Simulation summary

Within r2SCAN (VASP, relaxed), In substituting for Si in plane 2 (site 4, 4 Si neighbors) at the a-Ti0.50Si0.50/Si interface, sample 8 is found to have a bulk-to-site segregation energy of -0.978 eV, a Φ_Bn shift of 0.224 eV and an added volume ΔV from the dopant of 6.08 Å^3.